Simulation summary

PW91 predicts that a (001)-oriented surface of Pd2 Pt1 in I4/mmm (11.9 Å thin film) has a density of states within about 0.2 eV of the Fermi level of 2.041 states/eV per atom.
r2SCAN predicts that B1 Ga1 Sb2 in R3m (remark: doubtful) has a density of states within about 0.2 eV of the Fermi level of 0.024 states/eV per atom.
optB88-vdW gives a (001)-oriented surface of La1 Sb1 Te1 in P4/nmm (9.4 Å thin film) (remark: doubtful) a density of states within about 0.2 eV of the Fermi level of 0.153 states/eV per atom.
r2SCAN gives a (001)-oriented surface of bcc Fe in Im-3m (7.1 Å thin film) a density of states within about 0.2 eV of the Fermi level of 0.710 states/eV per atom, a spin polarisation near the Fermi level of -54.23 % and a largest spin moment on one atom of 3.156 μB.
PBE predicts that a (010)-oriented surface of As1 In2 Sb1 in Cm (11.4 Å thin film) has a density of states within about 0.2 eV of the Fermi level of 0.442 states/eV per atom.
PBEsol gives a (010)-oriented surface of Si4 Ti1 Zr1 in Amm2 (5.4 Å thin film) a density of states within about 0.2 eV of the Fermi level of 0.792 states/eV per atom.
PBEsol predicts that the (110) surface of B2 RuAl in Pm-3m (4.2 Å film) (remark: doubtful) has a density of states within about 0.2 eV of the Fermi level of 1.599 states/eV per atom.
PBEsol predicts that a (110)-oriented surface of delta′-Ti2N (5.8 Å thin film) has a density of states within about 0.2 eV of the Fermi level of 0.991 states/eV per atom.